Relaxed structures from a DFT study of interstitial In near the interface of amorphous Al2O3 on amorphous InGa3Zn2O8

They can include metastable forms and reference structures, such as a clean host or a free molecule. Learned potentials proposed many of the starting structures, and made any amorphous part.

A periodic cell (Al104Ga60In21O316Zn40, charge +2, net moment 1 μB), relaxed in HSE06:
541
Lattice="11 11 0 -11 11 0 0 0 25.3497" pbc="T T T"
O -3.122 9.365 0.227
O 7.857 9.359 0.194
Ga -2.644 14.927 0.212
Ga -2.666 3.935 0.273
O 0.283 9.909 0.289
O 0.261 20.903 0.26
In 2.52 3.894 0.416
In 2.529 14.906 0.39
O 5.569 7.18 0.596
Zn 7.503 11.287 0.624
Zn -3.431 11.308 0.702
Zn -7.414 11.672 0.675
Zn 3.588 11.695 0.671
O -5.365 7.203 0.75
Ga -1.409 9.082 0.931
Ga -5.46 16.235 0.925
Ga 5.535 16.248 0.926
Ga -1.427 20.079 0.914
Ga 3.447 7.329 0.976
Ga 3.408 18.342 0.981
O -2.032 5.485 1.125
O 3.685 5.459 1.126
O -2.067 16.485 1.126
O 3.682 16.478 1.104
In -0.002 6.194 1.243
O 1.526 7.726 1.184
O -5.175 14.191 1.196
O 5.808 14.185 1.181
In -0.037 17.183 1.216
O 1.491 18.716 1.162
O -2.011 2.847 1.609
O -2.026 13.857 1.599
O 0.352 0.991 1.738
Zn -0.063 2.878 1.681
O -7.726 10.112 1.737
O 3.293 10.125 1.724
O 0.357 12.004 1.741
O -8.009 13.297 1.663
O 2.979 13.321 1.662
Zn -0.078 13.884 1.656
Zn -9.569 9.69 1.87
Zn 1.453 9.702 1.894
O -2.004 10.54 2.14
O 8.981 10.534 2.114
O -4.699 11.342 2.181
O 6.282 11.348 2.151
O 0.775 4.479 2.321
O -1.116 7.788 2.323
O 0.736 15.486 2.331
O -1.128 18.784 2.31
Ga -4.929 13.083 2.601
Ga 6.047 13.087 2.593
O -7.076 7.819 2.738
O 3.963 7.829 2.725
O -4.989 16.532 2.745
O -5.001 5.498 2.761
Zn -2.683 6.396 2.767
Zn -2.697 17.402 2.765
O 7.25 8.014 3.031
O -3.734 7.989 3.104
Ga -0.696 11.381 3.131
Ga 10.283 11.371 3.117
Zn -2.311 3.633 3.304
Ga -5.379 7.283 3.254
Ga 5.632 7.296 3.306
Zn -2.323 14.666 3.282
Ga -7.146 9.87 3.443
Ga 3.871 9.898 3.43
In 7.298 10.015 3.43
Ga -8.148 13.008 3.441
Ga 2.827 13.028 3.443
In -3.699 9.996 3.463
O 0.386 9.838 3.589
O 0.37 20.83 3.573
O -6.323 13.535 3.835
O 4.659 13.537 3.842
O 0.982 6.733 3.854
Ga -0.265 8.074 3.946
O 7.27 13.408 3.942
Zn -6.194 15.561 3.855
Zn 4.789 15.571 3.887
O 0.982 17.733 3.872
Ga -0.274 19.062 3.933
O -3.709 13.419 3.951
Ga 1.299 4.832 4.053
O -8.119 11.353 4.131
O 2.875 11.365 4.117
Ga 1.263 15.831 4.062
O -0.996 1.837 4.253
O -2.294 5.218 4.297
Zn 2.832 7.145 4.262
O -0.981 12.824 4.286
O -2.301 16.232 4.312
Zn 2.835 18.127 4.298
O -5.571 9.758 4.37
O 5.437 9.792 4.37
O 1.785 2.962 4.542
O 3.146 5.217 4.632
O 1.754 13.956 4.566
O 3.114 16.191 4.662
O -2.361 10.652 4.945
O 8.631 10.666 4.928
O -8.036 8.914 5.011
O 2.981 8.925 4.979
O -5.872 7.206 5.094
O 5.172 7.238 5.118
Zn -9.398 10.328 5.085
Zn 1.621 10.335 5.102
Ga -2.663 12.497 5.221
Ga 8.322 12.503 5.211
Ga -5.47 13.448 5.53
Ga 5.5 13.449 5.54
O -0.935 7.995 5.618
O -5.057 15.256 5.578
O 5.926 15.252 5.598
O -0.967 18.977 5.598
Zn -0.281 2.922 5.812
O 0.558 4.704 5.789
Zn -0.278 13.915 5.846
O 0.532 15.706 5.808
Ga -6.367 8.838 5.931
Ga 4.633 8.872 5.923
O -4.32 12.152 6.131
In -3.173 4.97 6.203
O 6.675 12.188 6.163
In -3.156 15.953 6.228
Zn 4.839 5.837 6.329
Zn 4.844 16.851 6.375
O -2.216 2.844 6.486
In 2.472 3.829 6.468
O -2.212 13.842 6.512
In 2.464 14.866 6.48
Zn -0.224 6.32 6.584
Zn -0.245 17.33 6.594
In -1.866 9.532 6.679
In 9.143 9.547 6.663
O 0.642 10.28 6.71
O -6.911 13.425 6.699
O 4.06 13.431 6.717
O 0.581 21.256 6.667
O -6.426 10.416 6.972
O 4.563 10.443 6.987
O -3.875 9.142 7.231
O 7.1 9.165 7.162
O 0.973 2.462 7.369
Ga -4.66 10.786 7.36
Ga 6.337 10.812 7.372
O -1.784 5.699 7.467
O 1.364 7.045 7.468
O 0.969 13.509 7.46
O -1.788 16.713 7.53
O 1.374 18.01 7.485
O -4.668 5.997 7.625
O -4.655 17.008 7.593
O 3.681 5.051 7.67
O -6.734 8.026 7.736
O 4.238 8.045 7.695
Zn -9.502 11.583 7.716
Zn 1.494 11.632 7.744
O 3.678 16.051 7.72
Ga 0.899 19.716 7.736
Ga 0.903 8.739 7.785
O -2.105 11.228 8.048
O 8.827 11.212 8.072
O -0.86 8.781 8.424
Ga -6.532 12.88 8.404
Ga 4.435 12.888 8.422
In 8.01 13.189 8.447
O -0.863 19.695 8.354
In -2.955 13.159 8.489
Zn 2.942 6.688 8.607
In 6.194 7.824 8.628
Ga -7.107 9.761 8.643
Ga 3.876 9.755 8.644
Zn 2.974 17.721 8.627
O -4.867 12.112 8.697
O 6.102 12.118 8.725
In -4.787 7.789 8.76
O -7.844 11.711 8.83
O -8.926 9.47 8.879
O 3.134 11.705 8.857
O -3.903 14.951 8.938
Ga -5.576 15.811 8.857
Ga 5.431 15.801 8.902
O -3.9 3.959 9.019
O 2.081 9.422 8.977
Ga 0.319 2.712 9.111
Zn -2.225 5.093 9.227
Ga 0.351 13.714 9.217
Zn -2.235 16.024 9.238
O 0.27 0.848 9.535
O -1.382 3.173 9.519
O -5.502 9.638 9.625
O 5.471 9.627 9.646
O -1.355 14.197 9.608
O -6.521 14.271 9.613
O 0.271 11.843 9.652
O 4.491 14.247 9.66
O 1.555 3.889 9.79
O 4.823 6.296 9.843
Ga -1.474 7.814 9.848
Ga -1.395 10.912 9.757
Ga 9.598 10.976 9.772
O -6.147 6.265 9.926
O -3.182 7.17 9.939
Ga -1.448 18.903 9.871
O 1.619 14.827 9.971
O -3.228 18.471 9.97
O -0.84 6.176 10.331
Zn -9.091 11.029 10.294
Zn 1.942 11.051 10.352
O -0.816 17.237 10.429
O -2.767 11.973 10.522
Zn -4.699 11.194 10.566
Zn 6.247 11.228 10.593
O 8.185 11.988 10.552
Ga 3.039 3.237 10.733
O 2.267 6.825 10.675
O 2.285 17.968 10.703
O -1.238 9.41 10.899
Ga 3.159 14.237 10.901
O -1.126 20.471 10.858
In 0.787 5.298 11.171
In 1.052 16.406 11.197
O -8.009 9.836 11.299
O 2.955 9.834 11.382
O -8.575 12.687 11.472
Ga 4.114 6.256 11.57
O 2.492 12.669 11.591
In -1.902 2.516 11.678
Zn -3.235 6.226 11.745
Ga 4.334 17.409 11.707
Zn 7.129 7.55 11.763
In -1.895 13.521 11.771
Ga 2.19 8.299 11.855
O 3.266 4.593 11.976
O -5.672 12.003 12.028
O -3.068 15.329 11.96
Ga 2.189 19.391 11.972
O -0.054 3.346 12.103
O 3.504 15.653 12.08
O -2.803 4.384 12.178
O 5.403 11.85 12.229
O -0.315 14.967 12.201
O 5.869 6.244 12.333
O -0.589 0.639 12.395
O -4.993 6.866 12.39
In -1.584 16.737 12.396
Zn -7.314 11.176 12.508
Zn 3.72 11.069 12.645
Ga 1.031 1.476 12.726
Ga -1.187 9.005 12.713
O -0.596 12.127 12.728
Ga -0.971 20.779 12.753
O 3.524 7.502 12.904
O -2.561 7.791 12.917
O 0.592 8.238 12.863
O 8.153 8.7 12.883
Ga 1.178 12.413 12.928
O -7.499 7.545 12.99
O 0.593 19.548 13.028
Al -4.285 15.906 13.079
O 0.686 5.541 13.239
O 0.613 16.897 13.296
Ga -4.802 12.86 13.375
O -5.37 14.606 13.444
Ga -4.315 8.226 13.483
O -8.994 11.06 13.517
O -2.985 12.801 13.479
Zn 3.791 4.106 13.742
O -4.487 10.007 13.745
O 2.035 10.989 13.678
Ga 6.292 12.482 13.74
O 8.205 12.978 13.737
O 6.103 14.413 13.714
Al 0.12 3.991 13.828
Zn 4.328 15.094 13.77
Al -3.174 4.015 13.876
O 1.401 13.864 13.957
Al 0.278 15.23 13.995
O 1.284 2.676 14.064
Al 0.722 7.001 14.162
O -1.283 10.03 14.228
Ga 7.181 8.992 14.402
Al 0.671 18.317 14.363
O 6.542 10.671 14.473
Ga -1.625 11.917 14.468
O -1.461 4.06 14.616
O 9.681 10.201 14.565
O -3.695 16.675 14.623
Al 3.764 7.55 14.709
O -1.35 15.463 14.689
O -3.521 5.567 14.834
Al -7.221 7.577 14.8
O 4.199 5.759 14.969
Ga 9.307 12.003 14.969
O 4.239 16.767 14.963
O -0.678 7.299 15.138
O -5.181 7.654 15.107
O 5.747 7.8 15.117
O -7.552 9.362 15.098
Al -8.952 10.482 15.146
O -5.465 12.4 15.097
O 2.09 6.834 15.2
O 3.366 9.268 15.183
Al -4.526 10.85 15.261
O 2.111 17.943 15.264
O -0.849 18.326 15.305
Al 2.044 10.492 15.364
Al -2.058 16.958 15.386
O 3.248 3.463 15.526
O 5.455 12.585 15.48
O 3.341 14.53 15.53
Al -5.12 5.881 15.676
Al 5.817 5.936 15.691
Al -2.203 6.519 15.674
Al -1.042 9.018 15.671
O -0.613 13.029 15.66
O 1.009 15.451 15.714
Al 1.493 2.523 15.848
O 0.818 4.319 15.842
Al 1.607 13.691 15.778
Al 2.626 16.264 15.813
Al 2.518 5.195 15.878
O -2.915 11.28 15.895
O -0.421 1.972 16.012
O 8.075 8.596 16.019
Al -1.135 20.055 16.035
O 0.718 20.572 15.979
O -2.64 8.264 16.066
O 0.563 9.713 16.107
O -8.699 11.956 16.072
O 2.225 12.083 16.102
Al -6.204 13.727 16.147
Al 6.378 11.273 16.23
O 8.178 11.455 16.33
Al -1.051 3.721 16.406
Al 4.753 13.896 16.399
Al -1.439 14.449 16.377
O -5.25 15.209 16.45
O -5.207 9.837 16.513
O 5.821 15.288 16.612
Al -4.297 8.293 16.744
Al -6.866 9.387 16.746
O -2.754 3.066 16.922
Al 6.543 8.252 16.923
Al 4.013 9.275 16.856
O 5.645 9.824 16.878
O -3.089 13.789 16.91
O -2.158 16.107 16.916
O -1.865 5.329 16.951
O -6.879 7.674 17.014
O 4.114 7.583 17.146
O -4.18 6.466 17.184
O -4.329 17.43 17.209
Al -3.574 4.58 17.346
Al -3.771 15.379 17.391
O 2.786 10.244 17.53
Al -3.015 12.13 17.456
O 2.604 5.311 17.621
O -8.065 10.183 17.641
O -6.609 12.956 17.647
O 2.719 16.382 17.58
Al 8.122 12.531 17.713
Al 1.18 20.619 17.727
O 1.647 2.599 17.789
O 1.476 13.717 17.761
Al 1.059 9.643 17.868
Al -8.237 12.027 17.908
O 4.137 13.189 17.853
Al 2.632 12.095 17.964
O 6.464 12.086 18.003
O -0.8 20.173 18.023
O -0.9 14.39 18.141
O -0.536 3.558 18.237
Al 2.895 6.954 18.226
Al 2.955 18.046 18.161
O 1.428 18.948 18.211
O 1.481 7.98 18.282
Al 1.272 4.363 18.425
O -0.663 9.149 18.415
O -4.418 11.585 18.363
Al 1.447 15.423 18.386
Al 0.055 1.863 18.546
O -4.028 8.593 18.477
O -10.05 11.21 18.549
O -1.605 11.809 18.479
O 0.192 16.637 18.523
O 6.95 8.471 18.627
O 0.939 11.321 18.603
Al -0.09 12.883 18.581
O 0.242 5.787 18.71
O 9.458 11.994 18.689
Al -1.476 15.979 18.928
Al -0.179 18.364 18.929
Al -1.429 5.126 19.005
Al -3.647 6.895 18.969
Al -3.673 17.748 18.974
O -1.911 17.794 19.037
O -3.371 4.805 19.09
Al -0.166 7.49 19.08
O -3.491 15.775 19.096
O -1.917 6.9 19.178
Al -5.795 12.546 19.209
Al 5.159 12.606 19.219
Al 9.555 10.32 19.332
Al -4.546 10.069 19.428
Al -1.496 10.308 19.448
O 4.649 9.257 19.633
O -6.189 9.342 19.654
O -7.526 11.925 19.65
O 3.398 11.869 19.697
O 3.508 6.734 19.847
Al 6.384 9.756 19.766
O 3.527 17.835 19.79
O 1.978 4.231 20.123
O -4.962 6.445 20.073
O -4.969 13.884 20.145
O 2.034 15.294 20.097
O 0.621 1.892 20.246
O 6.024 6.418 20.162
O 8.08 10.171 20.223
O 6.042 13.901 20.2
O -2.99 10.112 20.297
O 0.531 12.994 20.264
O 5.847 11.431 20.441
Al -9.905 11.138 20.453
Al 1.03 11.231 20.504
Al 6.24 15.696 20.527
Al -6.004 7.834 20.649
Al 4.894 7.751 20.649
O -8.792 9.736 20.586
O 2.042 9.723 20.582
O -5.246 11.451 20.647
Al -4.811 15.666 20.561
O 0.281 18.455 20.634
O -1.118 4.723 20.716
Al 3.721 10.378 20.66
Al -7.116 10.475 20.681
O -1.138 15.681 20.666
O 0.229 7.487 20.808
O -0.441 21.297 20.753
Al 3.007 5.457 20.911
O -0.543 10.487 20.873
Al 3.056 16.553 20.881
Al 1.416 2.999 21.282
Al 1.416 14.078 21.262
O 4.44 4.551 21.424
O 6.355 8.762 21.368
O 4.478 15.648 21.421
Al 6.689 12.716 21.512
Al -4.35 12.788 21.488
Al 0.122 16.822 21.544
Al 1.809 19.153 21.526
Al 0.137 5.798 21.604
Al 1.758 8.16 21.59
O -4.661 8.563 21.627
O -7.321 8.186 21.893
O 3.634 8.28 21.888
Al -3.308 9.549 21.941
Al 7.743 9.682 21.911
O 8.352 13.398 21.947
O -3.733 4.921 22.039
O 1.887 6.252 22.002
O -2.672 13.329 21.969
O -3.737 15.848 22.031
O 1.875 17.277 21.956
Al -2.072 4.237 22.127
Al -2.058 15.189 22.13
O -9.899 11.407 22.254
O 1.111 11.463 22.287
O -8.218 13.414 22.283
O 2.788 13.491 22.257
O 0.528 3.969 22.415
O 3.99 10.956 22.422
O 0.51 15.028 22.394
O -7.001 10.906 22.498
Al -0.291 10.222 22.636
Al -0.278 21.214 22.583
O -1.804 9.036 22.739
O 7.086 11.158 22.732
Al -6.776 14.341 22.687
Al 4.252 14.404 22.656
O -1.154 17.059 22.744
O -1.814 20.113 22.74
O 5.71 13.436 22.841
O -1.135 5.939 22.878
O -3.81 11.092 22.869
O -5.289 13.416 22.86
Al -8.434 11.788 23.049
Al 2.587 11.865 23.039
O 0.886 19.838 23.019
O 0.904 8.88 23.076
O 5.112 6.475 23.227
Al -4.357 5.8 23.448
Al -4.352 16.78 23.409
O -5.93 6.411 23.49
Al -6.709 7.937 23.496
Al 4.267 7.943 23.477
Al -5.538 10.816 23.537
Al 5.441 10.844 23.471
Al -2.478 12.36 23.463
Al -1.672 18.499 23.527
Al -1.664 7.455 23.571
Al 8.757 12.746 23.557
O -1.671 3.591 23.938
O -0.975 11.488 23.896
O 10.068 11.572 23.879
O -1.68 14.775 23.927
O -3.343 7.129 24.04
O 5.484 9.162 24.046
O -3.357 18.146 23.965
Al 0.099 3.983 24.079
Al 0.083 14.976 24.065
O -5.532 9.157 24.157
O -6.876 14.495 24.434
O 4.126 14.491 24.416
O 2.961 8.028 24.634
O -8.046 8.056 24.637
O -8.851 11.54 24.698
O 2.164 11.571 24.688
O -4.281 4.611 24.824
Al 1.131 8.412 24.802
Al -5.23 13.582 24.778
Al 5.763 13.576 24.754
O -4.317 15.615 24.804
Al 1.116 19.403 24.765
O -5.83 11.865 24.917
O 5.166 11.851 24.888
O -3.413 12.918 24.867
O 7.573 12.928 24.866
O 0.972 5.172 25.008
O -0.642 7.709 24.997
Al 6.645 8.209 25.007
O 0.968 16.159 25.001
O -0.67 18.711 24.973
O 0.596 2.619 25.089
Al -4.343 8.203 25.075
O 0.564 13.605 25.063
Al 0.453 0.764 25.233
Al 0.457 11.765 25.229
